crystal, symmetry, system, method, result
tetragonal PdTi5, P4/mmm, +1.6% [001] uniaxial strain, r2SCAN, a 2.901 angstrom; lattice parameter c 11.96 angstrom; ρ_calc 5.703 g cm⁻³; avg. NN distance rNN 2.825 angstrom; min. Pd–1NN distance 2.782 angstrom; maximum distance from Pd to its first-shell neighbors 2.901 angstrom
rhombohedral CrV2ZrC4, R3m, -, PBEsol, a 3.014 angstrom; lattice parameter c 29.12 angstrom; ρ_calc 6.372 g cm⁻³; avg. NN distance rNN 2.095 angstrom